Calculated properties

PET-OMat-S (machine-learned potential) run on ordered PbS0.8Se0.2 [C2/m, #12], lattice fixed to that of Ca5S4Se finished: softest optical mode frequency at q = 0 (negative if unstable) = 48.60 cm-1
PET-MAD-S 1.6 (machine-learned potential) run on CaTiGa [P4/nmm] finished: softest optical mode frequency at q = 0 (negative if unstable) = 136.9 cm-1
HSE06 run on MnGa4 [Im-3m, #229], at p = 2 GPa finished: cell volume per atom = 18 Å^3/atom
r2SCAN run on FeAl [Imma, #74] (remark: without LO-TO splitting) finished: highest optical phonon frequency at Γ = 379 cm-1
LDA run on MgLaY [I4mm, #107], [110], [001] shear strain component = +1.12% finished: N(E) within ~0.4 eV of E_F = 1.184 states/eV per atom
PBEsol run on ordered YHf0.75Zr0.25As [C2/m, #12] finished: cell volume per atom = 21 Å^3/atom
HISS run on LaNi3Cu2 [P6/mmm, #191], biaxial ε_∥ = +2.4%, (0001) plane finished: N(E) within ~0.2 eV of E_F = 0.288 states/eV per atom, energy difference ΔE with respect to the unstrained lattice = 12.12 meV/atom, average in-plane stress (tensile positive) = 5.209 GPa
LDA run on ordered SnBeS0.5Se1.5 [P3m1, #156] (remark: doubtful: it includes the strain energy of another functional's geometry) finished: formation enthalpy = -0.5 eV per atom
r2SCAN run on Ti4C [I41/amd], on the lattice of V4C finished: N(E) within ~0.2 eV of E_F = 0.829 states/eV per atom
GAM run on L12 TiRh3 finished: softest optical mode frequency at q = 0 (negative if unstable) = 182.9 cm-1
LDA run on Ga3AlN3As [Pm] finished: formation enthalpy = -0.6 eV per atom
PBEsol run on ZrFeIrIn [F-43m] finished: cell volume per atom = 16 Å^3/atom